First-principles data

r²SCAN run on tetragonal Ho2Ge2O7 finished: density ρ = 6.88 g cm⁻³, formation energy with respect to competing phases = 12 meV/atom
a learned potential, on a structure that the potential relaxed and DFT didn't run on CaIrH3 [Pm-3m] finished: equilibrium volume V_0 from ML force field relaxation only (no DFT relaxation) = 9.62 Å³ per atom, MLFF formation energy E_form of the MLFF-optimised structure without DFT re-optimisation = -0.451 eV per atom, ΔE_MLIP vs. competing phases (MLIP-relaxed, not DFT-relaxed) = 117 meV/atom
r²SCAN run on Zr2WC2P [R3m] finished: density ρ = 8.44 g cm⁻³, cohesive energy per atom = 6.96 eV per atom, total DOS at the Fermi energy = 0.314 per eV per atom
r2SCAN+rVV10 run on Li2CdGeTe4 [I-4] finished: density ρ = 4.74 g cm⁻³, formation energy with respect to competing phases = 11 meV/atom, cohesive energy per atom = 2.91 eV per atom
r²SCAN run on LiSbPoO6 [P312] finished: electronic dielectric constant = 3.96, lowest optic-mode frequency ω_opt,min = 94 cm-1, highest zone-centre phonon wavenumber with the longitudinal-optical (LO) correction = 661 cm-1, ν(Li) for oscillation in unison with its own images = 181 cm-1
r²SCAN run on Mg3NiPt2Sn3 [Imm2] finished: width of the spectral range with hyperbolic behavior = 0.00 eV, CIELAB chroma C*_ab = 17, CIE 1976 lightness (L*) = 82, a* = 1, CIE 1976 colour parameter b* = 17, lowest of the three principal plasma energies = 6.15 eV
isotropic Eliashberg theory in PBEsol run on CaRhN [P42/mmc] finished: isotropic Migdal–Eliashberg critical temperature = 2.3 K
GGA-PBEsol run on Pd2Ga3 [P-3m1] finished: mean linear thermal expansion coefficient at 300 K (full QHA, PBEsol) = 14.5 ×10⁻⁶ K⁻¹, fraction of the positive thermal expansion canceled by negative-Grüneisen modes at 300 K (PBEsol) = 1 %